{"formula": "Ge", "case": "defect pair of substitutional bismuth and an interstitial fluorine atom, at the experimental lattice parameters, charge state 0, C_3v symmetry", "xc": "DFT-PBEsol", "remark": "the cell may be too small; may depend on the cell's size and k-points", "fluorine–germanium bond distance in the defect center [Å]": 1.979}